Calculated properties

rVV10 run on CaPb2I6 (calcium lead iodide) [C2/m] finished: mean electron mass = 0.40 m_e
r2SCAN meta-GGA run on LiO (lithium oxide) [P42/mnm], at 6 GPa finished: lattice constant a = 4.432 Å, density = 2.218 g/cm³, mean distance to the nearest neighbour = 1.689 Å, shortest distance from O to its first shell of neighbours = 1.508 Å, longest distance from O to its first shell of neighbours = 1.508 Å, change in volume = -10.61 %; vs observed: LiO (hexagonal, P63/mmc) at ambient pressure: density = 2.31 g/cm³ (298 K)
DFT-LDA run on Mo5W3 [P4/mmm] finished: density of states within about 0.2 eV of the Fermi level = 0.515 states/eV per atom
MACE-MPA-0 (machine-learned potential) run on Sc3SiC [Pm-3m] finished: volume = 17.2 Å³/atom
MS2 run on ordered Sc0.2Ga0.8N [I-4m2], on the lattice of ScAl4N5 finished: calculated band gap = 2.17 eV
r2SCANh run on ordered Cd0.75Hg0.25Te [Amm2] finished: calculated band gap = 1.25 eV; vs observed: Cd0.75Hg0.25Te (alloy, F-43m): optical gap = 1.03 eV (film, electrodeposited, annealed at 300 C, optical absorption)
evGW0@r2SCAN run on GaBNP [Pmc21], -1.2% uniaxial strain along [100] finished: calculated band gap = 1.48 eV
r2SCAN meta-GGA run on intermetallic Ti2CuAl3 [R-3m], +0.75% biaxial strain in the (11-20) plane finished: strain normal to the (11-20) plane = -0.352 %
GGA-PBEsol run on intermetallic V3Mo [Immm] finished: lowest optical phonon at the zone centre (negative if imaginary) = 210.9 cm⁻¹, electron-phonon coupling constant λ = 0.756, electrons' mean free path at 300 K = 3.228 nm
r2SCAN meta-GGA run on TaCrC (tantalum chromium carbide) [P3m1], -0.75% biaxial strain in the (11-20) plane finished: calculated band gap = 0.00 eV
GGA-PBEsol run on CaBi2O4 (calcium bismuth oxide) [C2/m] finished: lowest optical phonon at the zone centre (negative if imaginary) = 63.22 cm⁻¹, mean electronic relative permittivity = 5.029, long-wavelength refractive index (mean over directions) = 2.243
SCAN0 run on Mg2ZrO4 [Imma] finished: calculated smallest direct gap = 6.634 eV